DFT-PBEsol run on SrMgIn8 [P4/m] finished: density = 6.62 g/cm³, states at Fermi level = 0.47 per eV per atom
r2SCAN+D4 run on PtHfSe2S2 [P2/m] finished: density = 7.25 g/cm³, energy above competing phases = 138 meV/atom
r2SCAN+rVV10 run on NH4CuMoS4 [I-4] finished: density = 2.99 g/cm³, energy above competing phases = 29 meV/atom, cohesive energy = 3.81 eV/atom; vs experiment: density 2.93 g/cm³ (tetragonal, X-ray density, X-ray powder diffraction)
DFT (r2SCAN) run on NiP4 [P21] finished: density = 3.69 g/cm³, energy above competing phases = 212 meV/atom, cohesive energy = 3.69 eV/atom, states at Fermi level = 0.02 per eV per atom
DFT (r2SCAN) run on Li3La7(BO3)8 [P1] finished: density = 4.88 g/cm³, energy above competing phases = 25 meV/atom, cohesive energy = 6.73 eV/atom
rev-vdW-DF2 run on CuAlBr4 [P-42c] finished: density = 4.00 g/cm³, energy above competing phases = -7 meV/atom
r2SCAN+rVV10 run on LiPaP2 [I41/amd] finished: density = 5.57 g/cm³, energy above competing phases = 100 meV/atom, cohesive energy = 4.89 eV/atom
DFT (r2SCAN) run on PdCuH [P4/mmm] finished: density = 9.64 g/cm³, energy above competing phases = 29 meV/atom, states at Fermi level = 0.16 per eV per atom
DFT (r2SCAN) run on barium carbonate [P63mc] finished: density = 4.33 g/cm³, energy above competing phases = 17 meV/atom, cohesive energy = 6.07 eV/atom; vs experiment: BaCO3 (Pnma): density 4.308 g/cm³
DFT (r2SCAN) run on ordered Rb0.5K0.5GeI3 [P21] finished: density = 4.29 g/cm³, energy above competing phases = 2 meV/atom, cohesive energy = 2.57 eV/atom
DFT (r2SCAN) run on Ru2ZnSi [Fm-3m] finished: density = 9.64 g/cm³, energy above competing phases = 40 meV/atom, cohesive energy = 5.04 eV/atom, states at Fermi level = 0.80 per eV per atom
vdW-DF-cx run on LiPtH [P4/mmm] finished: density = 11.65 g/cm³, energy above competing phases = 26 meV/atom, states at Fermi level = 0.22 per eV per atom